* ZnInGaO4 (R3m), Si on Zn's site, ordered model, charge +2, no free-carrier scattering, 1e20 defects/cm³: HSE06 (partly with r2SCAN force constants) + T-matrix and Boltzmann transport (remark: the same calculation in r2SCAN missed its lab check on dopants that give free carriers; the defect's scattering is probably a little low; the real, disordered material conducts heat much less well) average phonon-defect scattering rate at 0.5 THz due to force-constant changes only 0.18 ns⁻¹, average phonon-defect scattering rate at 1 THz due to force-constant changes only 4.1 ns⁻¹, average phonon-defect scattering rate at 1.5 THz due to force-constant changes only 43 ns⁻¹, average phonon-defect scattering rate at 2 THz due to force-constant changes only 190 ns⁻¹, average phonon-defect scattering rate at 3 THz due to force-constant changes only 69 ns⁻¹, average phonon-defect scattering rate at 4 THz due to force-constant changes only 86 ns⁻¹
* N_Cu in Cu(100) (site depth 1.8 Å), N relaxes off the site: rev-vdW-DF2 (remark: this method missed its lab check on pure metals) E_subst for N replacing Cu, with μ(N) = E(NH3, gas) − (3/2)E(H2, gas) and μ(Cu) = E(solid Cu) per atom 2.09 eV, segregation energy relative to the equivalent site 5.4 Å below the surface (negative if this site is favored) -1.37 eV
* silicon oxycarbide (amorphous, 9 at% C, 0 at% H, model formula Si42C10O64), reaction Si-O + HF → Si-F + H-O of one molecule with one Si-O bond, at one 1.61 Å bond picked as typical, with the attacked Si bonded to 4 O, and the leaving O to 2 Si at an angle of 122° to the bond: r2SCAN on r2SCAN+rVV10 geometries (remark: barely checked against measurements; the glass is a bond-switching model; probably about 0.2 eV too low, to judge by coupled cluster on molecules; the attacked bond doesn't fully break) energy of the activated complex relative to the free gas and the bare glass 0.89 eV, energy barrier relative to the most stable pre-reaction complex at the bond 1.22 eV
* Cu(hfac)2 adsorbed on Al-terminated θ-CuAl2(001) precovered with 1.6 CH3CH(CH2)CH3 per nm², 1.83 nm² cell, hfac: hexafluoroacetylacetonate: r2SCAN+rVV10//rev-vdW-DF2 (remark: the same calculation in rev-vdW-DF2 missed its lab check on clean surfaces; the surface itself rearranges; an adsorbed state may be short-lived; it may split as it lands; the layer has a lower arrangement that the search missed) adsorption energy ΔE_ads (exothermic negative) -6.69 eV, change in adsorption energy relative to the clean surface (positive = weaker binding) -0.18 eV
* A15 AlMo3 (Pm-3n, No. 223): hybrid DFT (HSE06) (remark: not checked against measurements) G/A (ballistic) across (001) 0.574 ×10¹⁵ S/m², G/A (ballistic) across (110) 0.498 ×10¹⁵ S/m², G/A (ballistic) across (111) 0.513 ×10¹⁵ S/m², mean ballistic G/A, averaged over all planes 0.528 ×10¹⁵ S/m²
* fluorinated anatase TiO2(101) (10.3 F nm⁻²), reaction TiCl3* + F* → Ti vacancy + TiFCl3(g) at a top Ti atom (originally bonded to 4 O and 2 F), 1.16 nm² cell: RPBE//r2SCAN+rVV10 (remark: not checked against measurements; a state may be metastable) E_des(etch product) 0.13 eV
* β-Si3N4, interstitial Ta, charge 0, spin 1/2, about S6 symmetry, nucleus: Si with 4 N at 1.73 to 1.74 Å, 5.36 Å from the atom with the most spin, mean of 6 alike: DD-PBE0 on HSE06 geometries spin-up minus spin-down electron count in the atom's Voronoi cell 0.000 electrons
* gaseous GaBr3(PMe3), name: tribromo(trimethylphosphine)gallium: ωB97M-V//ωB97X-D3(BJ) Br 4p character of the excess-electron orbital in the relaxed anion 41 %, Ga 4s character of the excess-electron orbital in the relaxed anion 39 %, Ga 4p character of the excess-electron orbital in the relaxed anion 13 %, RMS radius of the excess-electron orbital in the relaxed anion 2.5 Å
* gas-phase reaction Ta((CH3)3CN)(N(CH3)2)3 + NH3 → Ta((CH3)3CNH)(N(CH3)2)3(NH2): ωB97M-V//ωB97X-D3(BJ) Eckart tunneling correction factor for the highest transition state at 100 °C 7.2, Eckart tunneling correction factor for the highest transition state at 200 °C 3.1, Eckart tunneling correction factor for the highest transition state at 300 °C 2.1, Eckart tunneling correction factor for the highest transition state at 400 °C 1.7
* free pair of neutral yttrium and indium atoms, lowest electronic state found, positive if the In end is positive: scalar-relativistic r2SCAN μ at 1.3 Å separation -6.68 D, μ at 1.4 Å separation -5.98 D, μ at 1.5 Å separation -7.59 D, μ at 1.6 Å separation -7.37 D, μ at 1.8 Å separation -3.12 D, μ at 2 Å separation -2.54 D
* incorporated water (one molecule, as H2O or two hydroxyls) in amorphous In-Ga-Zn-O with [In]:[Ga]:[Zn] = 1:3:6, at a site beside a void where it rests at charge 0 as two hydroxyls, with O bonded to Zn at 2.01 Å, Zn at 2.22 Å, In at 2.28 Å, and O bonded to Ga at 2.06 Å, In at 2.17 Å, In at 2.20 Å, Fermi level at the conduction band minimum, against water vapour: DFT (r2SCAN) (remark: a learned potential made the glass; not checked against measurements, and a related check on crystals missed; without dispersion; one site in one model) energy of formation for charge state 0 -1.05 eV
* Er-doped zinc-blende GaN (4.17% of cations replaced), stress-free, one quasi-random Ga46Er2N48 cell: HSE06 on r2SCAN+rVV10 geometries (remark: this method missed its lab check; 4f levels left out) calculated band-gap energy (counting any defect levels) 3.1 eV
* the gas-phase reaction SiH3(CH2tBu) → SiH2 + neopentane: r2SCAN-D4//PBE0-D3(BJ) reaction enthalpy at 298 K 233.8 kJ/mol
* amorphous In-Al-O (In:Al = 2:1): DD-PBE0 (remark: a learned potential made the glass; not checked against measurements) high-frequency relative permittivity (ε_∞) 3.52
* Si(100)-(2×1) with Cl-Si-Si-Cl surface dimers (one Cl per dimer atom), reaction Ru(dmbd)(CO)3 → Ru(dmbd)(CO)2* + CO (Ru(dmbd)(CO)3 = tricarbonyl(2,3-dimethylbutadiene)ruthenium), 1.18 nm² cell, gas at 10 Pa: transition-state theory on rev-vdW-DF2//r2SCAN+rVV10 (remark: this method missed its lab check on sticking probabilities; the saddle may be that of another motion) Arrhenius E_a of the reaction from the adsorbed state at 250 °C 1.80 eV, log10 of the surface reaction rate constant relative to the adsorbed state, k in s⁻¹, T = 250 °C -3.3, log10(k_rev/s⁻¹) at 250 °C 9.6, log10 of the reactive sticking coefficient at 250 °C -17.6
* free pair of neutral neon and barium atoms, lowest electronic state found, head-on collision, by centre-of-mass energy: scalar-relativistic MP2 (remark: not checked against measurements) distance of closest approach at 1000 eV 0.511 Å
* gaseous CFClBr, name: bromochlorofluoromethyl radical: CCSD(T)//ωB97X-D3(BJ) (remark: not checked against measurements) IP_vert 8.97 eV, electron affinity at the fixed neutral geometry 0.80 eV, adiabatic electron affinity (AEA) 2.24 eV, vertical detachment energy of the anion 3.42 eV
* the gas-phase dissociative ionization e⁻ + WO2(NMe2) → WO(NMe2)⁺ + O + 2 e⁻: ωB97M-V//ωB97X-D3(BJ) (remark: not checked against measurements; a ground state's spin is unsure; spin-contaminated) 0 K thermochemical limit for the reaction 14.64 eV
* one W atom on free-standing monolayer 1H-WSe2 with a vacancy of one W and three of its Se neighbours (cut from the upper face): RPBE on r2SCAN+rVV10 geometries (remark: the same calculation in r2SCAN+rVV10 missed its lab check) E_bind at the most favourable binding site, free-atom reference, positive when bound 8.25 eV, E_TS (through-sheet penetration, free atom = 0) -6.68 eV, energy change from an adatom on the pristine sheet to the most stable site -7.67 eV, ΔE_TS for passing through the sheet (ref. adatom on pristine sheet) -6.10 eV
* reaction of the OH⁻ anion with B(OH)2–OB(OH)2 (model compound for B2O3) that cleaves the B–O linkage in water, 3 further explicit waters, etchant at 1 mol/L, associative path: ωB97M-V/C-PCM//B3LYP-D4 (remark: this method missed its lab check) effective activation Gibbs energy at 25 °C (maximum rise above the lowest preceding minimum, reactants included) 47.2 kJ/mol, decadic logarithm of the Eyring–Polanyi rate per bond in s⁻¹ at 25 °C with etchant at 1 mol dm⁻³ 4.5
* Al(N(CH3)2)F bound to the mixed Al–Co termination of CoAl(110): r2SCAN+rVV10//rev-vdW-DF2 (remark: the same calculation in rev-vdW-DF2 missed its lab check; the slab's lower magnetic state isn't used) formation energy relative to Al(s), CH4(g), NH3(g), HF(g) and H2(g) -1.60 eV
* PF3* on CO-precovered Ir(111), 5.6 CO nm⁻², 1.61 nm² cell: r2SCAN+rVV10//rev-vdW-DF2 (remark: the same calculation in rev-vdW-DF2 missed its lab check on clean surfaces; the clean surface's cell may differ in width) change in adsorption energy relative to the clean surface (positive = weaker binding) 0.13 eV
* aqueous conversion of [Co(NO3)(H2O)5]²⁺ (octahedral, singlet, ligand bound by 1 O) to [Co(NO3)(H2O)5]²⁺ (pentagonal bipyramidal, quintet, ligand bound by 2 O), ligand, in any protonation state: nitrate: PBE0-D3(BJ)/SMD//B3LYP-D4 with no outer waters (remark: not checked against measurements) ΔG° at 25 °C 8.1 kJ/mol
* clean (100) surface of TiN, reaction MoO2Br2 → MoO2Br* + Br* at a full inhibitor layer of bis(dimethylamino)dimethylsilane (bound by SiMe2(NMe2)2 → SiC4H12N* + C2H6N*; 1.1 per nm²), 1.78 nm² cell, gas at 10 Pa: transition-state theory on rev-vdW-DF2//r2SCAN+rVV10 (remark: not checked against measurements; from a constrained structure, not a true saddle; the product can fall back, so it assumes a further step that takes 1 s; with estimated vibrations) log10 of the site-normalised net rate (s⁻¹) at 250 °C, parallel reactions not considered 2.6, log10 of the site-normalised net rate (s⁻¹) at 400 °C, parallel reactions not considered 2.3, log10 of the site-normalised net rate (s⁻¹) at 550 °C, parallel reactions not considered 2.1
* gaseous SbH2(SiMe3), name: dihydrido(trimethylsilyl)antimony: ωB97M-V without VV10//ωB97X-D3(BJ) dipole moment μ 1.54 D
* O vacancy with added F near the interface of amorphous Al2O3 on β-Ga2O3(-201), 1.1 Å into the amorphous Al2O3 from interface 1: DFT (r2SCAN) (remark: one site in one model; not checked against measurements) fluorine binding energy (positive when bound, relative to the free atom) for a charge-conserving reaction at q = +1 7.45 eV, binding energy (positive if bound) relative to a free F atom (Fermi level at the CBM of β-Ga2O3) 6.95 eV
* dissociation of SiH* into H* and Si* on Si-terminated C54 TiSi2(111): rev-vdW-DF2 (remark: this method missed its lab check) forward activation barrier from the adsorbed reactant 0.40 eV
* gaseous Al(iPr)Cl, name: chloro(isopropyl)aluminium: ωB97M-V//ωB97X-D3(BJ) contribution of aluminum 3p atomic orbitals to the molecular orbital that loses an electron on vertical ionization 32 %, contribution of aluminum 3s atomic orbitals to the molecular orbital that loses an electron on vertical ionization 30 %, contribution of carbon 2p atomic orbitals to the molecular orbital that loses an electron on vertical ionization 18 %, contribution of chlorine 3p atomic orbitals to the molecular orbital that loses an electron on vertical ionization 8 %, proportion of the orbital vacated on vertical ionisation lying outside the occupied shells of the free atoms 6 %, root-mean-square radius of the orbital emptied on vertical ionisation 2.0 Å
* gas-phase dissociative electron attachment e⁻ + BaMe2 → BaMe + CH3⁻: B2GP-PLYP-D3(BJ)//ωB97X-D3(BJ) (remark: not checked against measurements) 0 K thermochemical limit for the reaction 1.96 eV
* isolated Ti atom on unsupported graphene with a divacancy whose rim has 4 C sites occupied by N: HSE06+rVV10 on r2SCAN+rVV10 geometries (remark: the same calculation in r2SCAN+rVV10 missed its lab check) E_bind at the most favourable binding site, free-atom reference, positive when bound 8.01 eV, E_TS (through-sheet penetration, free atom = 0) -7.82 eV, energy change from an adatom on the pristine sheet to the most stable site -6.67 eV, ΔE_TS for passing through the sheet (ref. adatom on pristine sheet) -6.48 eV
* wurtzite AlN with hafnium substituted on 6.25% of cation sites and a compensating cation-vacancy concentration of 2.08% of cation sites, (0001) film at -3% biaxial strain, one quasi-random Al44Hf3N48 cell: HSE06 on r2SCAN+rVV10 geometries (remark: this method missed its lab check) calculated band-gap energy (counting any defect levels) 3.9 eV
* Si-terminated hexagonal MoSi2(10-11) with one Mo atom 1.2 Å below the surface replaced by B, B relaxes off the site: rev-vdW-DF2 (remark: this method missed its lab check on pure metals; a host atom moved far off its site; metastable, as the impurity lies lower away from the site; reference state: metastable, as the impurity lies lower away from the site) segregation energy relative to the equivalent site 4.6 Å below the surface (negative if this site is favored) -1.75 eV